Calculated properties

| Formula | Space group | System | Functional | Isotropic ¹⁷O hyperfine coupling a [MHz] | Axial ¹⁷O hyperfine coupling b (A∥ = a + 2b) [MHz] | Quadrupole coupling eQVzz/h of ¹⁷O [MHz] | Net spin on the atom (in its Voronoi cell) [electrons] |
|---|---|---|---|---|---|---|---|
| monoclinic hafnium(IV) oxide | P21/c, monoclinic | Sn_Hf-N_i, charge 0, spin 1/2, about C1 symmetry, nucleus: O with 4 Hf at 2.13 to 2.28 Å, 3.59 Å from the atom with the most spin | PBEsol on HSE06 geometries | -4.67 | -1.74 | -1.05 | 0.010 |